DFT results

Within HSE06, the (100) surface of orthorhombic InGa2N2As in Imm2 (3.4 Å thick) is found to have a conduction band minimum below the vacuum level of 3.56 eV.
Within r²SCAN+D3(BJ)-ATM, the (100) surface of orthorhombic CdZn4S2Se3 in Imm2 (7.9 Å thick) is found to have a conduction band minimum below the vacuum level of 3.75 eV.
An I substitutional on Br (I_Br) in a sheet of NbS2Br2 (1/12 substitution) was studied in r²SCAN-L, where its conduction band minimum below the vacuum level equals 3.94 eV.
A (100) film of Ba2CdB2O6 (about 8 Å thick) was studied in PBEsol, where its conduction band minimum below the vacuum level equals 1.61 eV.
Within PBEsol, an ultrathin sheet of BiSbTe3 is found to have a conduction band minimum below the vacuum level of 4.38 eV.
The (11-20) surface of rhombohedral potassium osmium fluoride (KOsF6) in R-3 (3.8 Å thick) was studied in HSE06, where its conduction band minimum below the vacuum level equals 5.17 eV.
The (110) surface of Rb2PdF3Br in Amm2 (7.2 Å film) was studied in r2SCAN (remark: doubtful: the cells may differ in a second way, such as a distortion that only some of them made, so their differences needn't come from the stated change), where its conduction band minimum below the vacuum level equals 3.16 eV.
Within HSE06, the (001) surface of Sc2TiO5 in Cmcm (5.0 Å film) is found to have a conduction band minimum below the vacuum level of 1.33 eV.
Within WC, the (11-20) surface of Hg2Zn2SeTe3 in P3m1 (8.7 Å film) is found to have a conduction band minimum below the vacuum level of 4.13 eV.
Within r²SCAN+D3(BJ), a sheet of H4Al2Si2O9 in P1 (2 layers) (remark: doubtful) is found to have a conduction band minimum below the vacuum level of 6.10 eV.
The (100) surface of orthorhombic In2AlN2As in Imm2 (5.5 Å thick) was studied in PBEsol, where its conduction band minimum below the vacuum level equals 4.63 eV.
Within LDA, the (11-20) surface of trigonal HgZn3STe3 in P3m1 (10.6 Å thick) is found to have a conduction band minimum below the vacuum level of 4.24 eV.
The (110) surface of monoclinic barium tantalum oxide (BaTa2O6) in C2/m (14.3 Å thick) was studied in HISS+SOC, where its conduction band minimum below the vacuum level equals 1.74 eV.
Within r2SCAN, the (110) surface of cubic cesium indium chromium iodide (Cs2InCrI6) in Fm-3m (16.6 Å thick) (remark: not the ground state) is found to have a conduction band minimum below the vacuum level of 4.99 eV.
The (010) surface of monoclinic GaAlBAs3 in Cm (9.4 Å thick) was studied in HSE06, where its conduction band minimum below the vacuum level equals 4.18 eV.
The (11-20) surface of MgPb2S2Se in P3m1 (8.1 Å film) was studied in PBEsol, where its conduction band minimum below the vacuum level equals 3.41 eV.